At the PBEsol level, InAlMo2O8 (space group P-3m1) (remark: doubtful) shows a conduction-band effective mass of 2.19 m_e.
At the vdW-DF2 level, CdZn3Se3Te (space group R3m) (remark: doubtful: the gap is so narrow that the bands may be inverted) shows a conduction-band effective mass of 0.03 m_e.
According to TASK, Bi2Se2IBr (space group Pm) has a conduction-band effective mass of 0.35 m_e.
At the r2SCAN level, Mg2BN2Cl (space group C2/c) shows a conduction-band effective mass of 0.40 m_e.